Calculated properties

* a-InGaZnO$_{4}$ at a surface coverage of 6.9 OH/nm², reaction OH* + H2O2 → OOH* + H2O (surface group's replacement), cell area 1.16 nm²: r2SCAN+rVV10 (remark: one patch of a glass that a learned potential made) product bond length r(Ga–O) for the newly formed bond 1.84 Å, product bond length r(H–O) for the newly formed bond 0.97 Å